Calculations on F on O's site in α-V2O5 in Pmmn (site 4e at 0.25 0.1 0.49) with r²SCAN+rVV10 with HSE06 band edges yield a 0–0 transition energy for hole capture starting from charge state 0 of 2.41 eV, a lattice relaxation energy for hole capture by the 0 charge state of 0.31 eV, a mean energy of the phonons coupled to hole capture by a centre of charge 0 of 89 meV, a Huang–Rhys factor S (lower bound, hole capture, q = 0) of 3.4, a classical hole capture barrier from the configuration coordinate diagram (initial charge 0) of 3.60 eV and an emission peak energy for radiative hole capture in charge state 0 of 2.10 eV.
Calculations on the (001) surface of AgMg2InSe4 in Cm (ending in Ag over Se, from the bulk band edges) with hybrid DFT (HSE06) yield an ionization potential of 5.1 eV.
With DFT (r2SCAN), we obtain for a (10$\bar{1}$) slab of monoclinic MoMn$_{2}$P$_{12}$ in #15 (top layer P, then 3 P, from the bulk band edges) an E$_{vac}$ − E$_{CBM}$ of 5.1 eV.
Calculations on a (11$\bar{2}$0) slab of hexagonal SrAu$_{6}$In$_{4}$ in #174 (top layer In, then In and Au and, on the other side, top layer SrIn, then Au) with DFT (r2SCAN) yield a mean E$_{surf}$ of 0.68 J m⁻² and a mean direction-averaged surface stress (tensile positive) of 0.8 N/m.